Rb₂BaO₂ in No. 164
functional: r²SCAN+rVV10 shifted to the HSE06 gap
long-wavelength refractive index: 1.90
ε∞: 3.62
refractive index at 589 nm: 2.01
double refraction at long wavelengths: 0.007
double refraction for 589 nm light: 0.002
direct-transition absorption onset at α = 1 × 10⁴ cm⁻¹: 2.85 eV

SnPO4 in C2/m
functional: r²SCAN shifted to the HSE06 gap
long-wavelength refractive index: 1.81
ε∞: 3.28
refractive index at 589 nm: 1.85
double refraction at long wavelengths: 0.068
double refraction for 589 nm light: 0.071
Abbe number: 33

NaGaSiO₄ in No. 173
functional: r²SCAN shifted to the HSE06 gap
long-wavelength refractive index: 1.58
ε∞: 2.49
refractive index at 589 nm: 1.59
double refraction at long wavelengths: 0.017
double refraction for 589 nm light: 0.017
Abbe number: 63

KNa(BH₄)₂ in No. 166
functional: r²SCAN shifted to the HSE06 gap
long-wavelength refractive index: 1.55
ε∞: 2.39
refractive index at 589 nm: 1.56
double refraction at long wavelengths: 0.009
double refraction for 589 nm light: 0.010
Abbe number: 49

BaTiO3 in C2/c
functional: r²SCAN shifted to the HSE06 gap
long-wavelength refractive index: 1.98
ε∞: 3.92
refractive index at 589 nm: 2.03
double refraction at long wavelengths: 0.088
double refraction for 589 nm light: 0.097
Abbe number: 31
experimental value: BaTiO3 (P4mm): refractive index 2.4 (average index), electronic permittivity 5.4, size of the birefringence 0.097 (single crystal, at 450 nm)

Fr2NaMo3F12 in R-3m
functional: r²SCAN+U shifted to the HSE06 gap
long-wavelength refractive index: 1.56
ε∞: 2.43
refractive index at 589 nm: 1.57
double refraction at long wavelengths: 0.028
double refraction for 589 nm light: 0.029
Abbe number: 54

C₃₀H₃₄O₈ in No. 5
functional: r²SCAN+rVV10 shifted to the HSE06 gap
long-wavelength refractive index: 1.67
ε∞: 2.80
refractive index at 589 nm: 1.70
double refraction at long wavelengths: 0.147
double refraction for 589 nm light: 0.164
Abbe number: 38

BaCu₂S₂ in No. 70
functional: r²SCAN shifted to the HSE06 gap
long-wavelength refractive index: 2.71
ε∞: 7.36
refractive index at 589 nm: 3.13
double refraction at long wavelengths: 0.186
double refraction for 589 nm light: 0.356
direct-transition absorption onset at α = 1 × 10⁴ cm⁻¹: 2.17 eV

K₂WO₂(P₂O₇) in No. 15
functional: r²SCAN shifted to the HSE06 gap
long-wavelength refractive index: 1.66
ε∞: 2.77
refractive index at 589 nm: 1.69
double refraction at long wavelengths: 0.029
double refraction for 589 nm light: 0.030
Abbe number: 42

Cs₃AsSe₄ in No. 62
functional: r²SCAN+rVV10 shifted to the HSE06 gap
long-wavelength refractive index: 2.10
ε∞: 4.41
refractive index at 589 nm: 2.25
double refraction at long wavelengths: 0.021
double refraction for 589 nm light: 0.050
direct-transition absorption onset at α = 1 × 10⁴ cm⁻¹: 2.65 eV

C₉H₁₀Cl₂CuN₂ in No. 2
functional: r²SCAN+rVV10 shifted to the HSE06 gap
long-wavelength refractive index: 1.78
ε∞: 3.18
refractive index at 589 nm: 1.84
double refraction at long wavelengths: 0.338
double refraction for 589 nm light: 0.390
Abbe number: 16

BaTeS₃ in No. 33
functional: r²SCAN+rVV10 shifted to the HSE06 gap
long-wavelength refractive index: 2.63
ε∞: 6.90
refractive index at 589 nm: 3.12
double refraction at long wavelengths: 0.122
double refraction for 589 nm light: 0.319
direct-transition absorption onset at α = 1 × 10⁴ cm⁻¹: 2.10 eV

ErY₃S₆ in No. 148
functional: r²SCAN+rVV10 shifted to the HSE06 gap
long-wavelength refractive index: 2.32
ε∞: 5.39
refractive index at 589 nm: 2.44
double refraction at long wavelengths: 0.033
double refraction for 589 nm light: 0.035
Abbe number: 16

Ti₂I₃Br in No. 31
functional: r²SCAN+U+rVV10 shifted to the HSE06 gap
long-wavelength refractive index: 2.11
ε∞: 4.44
refractive index at 589 nm: 2.20
double refraction at long wavelengths: 0.096
double refraction for 589 nm light: 0.156
direct-transition absorption onset at α = 1 × 10⁴ cm⁻¹: 2.67 eV

Cs₂UBr₅F in No. 8
functional: r²SCAN+U shifted to the HSE06 gap
long-wavelength refractive index: 1.70
ε∞: 2.90
refractive index at 589 nm: 1.73
double refraction at long wavelengths: 0.022
double refraction for 589 nm light: 0.023
Abbe number: 31

Li2ScPuSe4 in P2/m
functional: r²SCAN shifted to the HSE06 gap
long-wavelength refractive index: 2.65
ε∞: 7.02
refractive index at 589 nm: 2.90
double refraction at long wavelengths: 0.288
double refraction for 589 nm light: 0.475
direct-transition absorption onset at α = 1 × 10⁴ cm⁻¹: 1.69 eV

TiP₂S₆ in No. 43
functional: r²SCAN+rVV10 shifted to the HSE06 gap
long-wavelength refractive index: 2.48
ε∞: 6.14
refractive index at 589 nm: 2.86
double refraction at long wavelengths: 0.287
double refraction for 589 nm light: 0.520
direct-transition absorption onset at α = 1 × 10⁴ cm⁻¹: 2.36 eV

MnF₄ in No. 109
functional: r²SCAN+U shifted to the HSE06 gap
long-wavelength refractive index: 1.75
ε∞: 3.06
refractive index at 589 nm: 1.79
double refraction at long wavelengths: 0.022
double refraction for 589 nm light: 0.028
Abbe number: 27

Er₂SiBr₂ in No. 164
functional: r²SCAN+rVV10 shifted to the HSE06 gap
long-wavelength refractive index: 3.70
ε∞: 13.7
refractive index at 589 nm: 2.08
double refraction at long wavelengths: 1.438
double refraction for 589 nm light: 1.271
direct-transition absorption onset at α = 1 × 10⁴ cm⁻¹: 0.76 eV

Tl₂MoI₂Cl₄ in No. 12
functional: r²SCAN+U+rVV10 shifted to the HSE06 gap
long-wavelength refractive index: 2.30
ε∞: 5.30
refractive index at 589 nm: 2.42
double refraction at long wavelengths: 0.089
double refraction for 589 nm light: 0.108
direct-transition absorption onset at α = 1 × 10⁴ cm⁻¹: 1.60 eV

K₃PrTb₂O₆ in No. 12
functional: r²SCAN shifted to the HSE06 gap
long-wavelength refractive index: 1.82
ε∞: 3.32
refractive index at 589 nm: 1.85
double refraction at long wavelengths: 0.084
double refraction for 589 nm light: 0.091
Abbe number: 39

K₃HCl₂ in No. 164
functional: r²SCAN+rVV10 shifted to the HSE06 gap
long-wavelength refractive index: 1.56
ε∞: 2.42
refractive index at 589 nm: 1.58
double refraction at long wavelengths: 0.000
double refraction for 589 nm light: 0.001
Abbe number: 34

PrDyO₂(OH)₂ in No. 6
functional: r²SCAN shifted to the HSE06 gap
long-wavelength refractive index: 1.85
ε∞: 3.43
refractive index at 589 nm: 1.88
double refraction at long wavelengths: 0.045
double refraction for 589 nm light: 0.047
Abbe number: 47

NaNd(SeO₄)₂ in No. 119
functional: r²SCAN shifted to the HSE06 gap
long-wavelength refractive index: 1.72
ε∞: 2.97
refractive index at 589 nm: 1.74
double refraction at long wavelengths: 0.079
double refraction for 589 nm light: 0.082
Abbe number: 54